Computed values

C8H13NO2 [P21] by r²SCAN+rVV10 => ∂Eg/∂p -44.7 meV/GPa, calculated band-gap deformation potential dE_g/d ln V 0.48 eV, calculated slope of the minimum direct gap vs. ln(V/V0) 0.33 eV, bulk modulus 10.8 GPa
SrSbAsO₆ [P312] by r2SCAN => ∂Eg/∂p 54.7 meV/GPa, calculated band-gap deformation potential dE_g/d ln V -5.59 eV, calculated slope of the minimum direct gap vs. ln(V/V0) -5.85 eV, bulk modulus 102 GPa
CuIn₅S₈ thiospinel by r2SCAN => ∂Eg/∂p 76.8 meV/GPa, calculated band-gap deformation potential dE_g/d ln V -5.88 eV, calculated slope of the minimum direct gap vs. ln(V/V0) -6.22 eV, bulk modulus 76.5 GPa [lab value: CuIn5S8 (spinel, Fd-3m): pressure slope of the gap = 61 meV/GPa (298 K, indirect gap, optical absorption)]
Ba₃In(BO₃)₃ [R3̄] by r2SCAN => ∂Eg/∂p 69.7 meV/GPa, calculated band-gap deformation potential dE_g/d ln V -5.94 eV, calculated slope of the minimum direct gap vs. ln(V/V0) -6.38 eV, bulk modulus 85.3 GPa